Computed values

| crystal | space group | method | remark | compression modulus [GPa] |
|---|---|---|---|---|
| YAu5 | F-43m | SevenNet-0 (machine-learned potential) | - | 117 |
| HgS$_2$Sn | P$\bar{3}$m1 | PET-MAD-S 1.6 (machine-learned potential) | - | 20 |
| AuLuSSe | R$\bar{3}$m | PBEsol | - | 73 |
| WPd3Cu2 | P4/mmm | PET-OMAD-S (machine-learned potential) | - | 194 |
| ordered AlP$_{0.8}$Sb$_{0.2}$ | I$\bar{4}$ | PET-OMat-S (machine-learned potential) | - | 74 |
| CuPtZr$_4$ | I422 | PBEsol | - | 136 |
| Ba2Cu3Ga | Pmm2 | MACE-MPA-0 (machine-learned potential) | - | 33 |
| Ge$_2$S$_3$SeSn$_2$ | Cm | SevenNet-l3i5 (machine-learned potential) | doubtful: it relaxed to a cell whose proportions differ from the given one's by over 8% | 32 |
| AlN$_2$Y | P3m1 | PET-OMat-S (machine-learned potential) | - | 129 |
| Ag$_4$PdY | R3m | PBEsol | - | 114 |
| Br$_6$F$_3$LuY$_2$ | C2/m | HSE06+D3(BJ) | - | 27 |
| AuCa$_4$Zn | P4/mmm | PBEsol | - | 30 |
| CsRb3Mg4Bi4 | I4mm | MACE-MPA-0 (machine-learned potential) | - | 18 |
| RhSc$_3$Si$_2$Y$_3$ | P$\bar{6}$2m | PET-MAD-S 1.6 (machine-learned potential) | - | 73 |
| Cs$_2$SSe$_4$Ta$_2$Te | P1 | PET-MAD-S 1.6 (machine-learned potential) | - | 15 |
| ordered Sn$_{0.25}$Si$_{0.75}$O$_2$ | Pmmm | r²SCAN | - | 278 |
| AuBi | Cmcm | PBEsol | - | 56 |
| TiMoN | P31m | PBEsol | - | 276 |
| InLa$_2$Te | Cmcm | PET-MAD-S 1.6 (machine-learned potential) | - | 61 |
| GeSi$_4$Sn | P3m1 | PBEsol | - | 77 |
| Ge$_2$ScY | Amm2 | PBEsol | - | 92 |
| AlNi$_2$Y | P6$_3$/mmc | MACE-MPA-0 (machine-learned potential) | - | 85 |
| Al$_2$GaInSb$_4$ | P$\bar{4}$2m | PBEsol | - | 50 |
| NbCu2Al | P63/mmc | PBEsol | - | 166 |
| NaScTe2 | R-3m | PBEsol | - | 35 |
| CsAsTe2 | R3m | PBEsol | - | 31 |
| O$_6$PbSW | P3 | r²SCAN | - | 47 |
| AlLa$_2$Pt$_2$ | Immm | HSE06 | - | 99 |
| GaIn$_3$P$_3$Sb | Pmm2 | HSE06 | - | 64 |
| ordered ZrTe$_{0.25}$Se$_{0.75}$ | I4mm | PBEsol | - | 69 |
| Cu$_2$InMg | Fm$\bar{3}$m | PBEsol | - | 94 |
| ordered Ba$_{0.25}$Sr$_{0.75}$C$_2$ | C2 | PBEsol | - | 49 |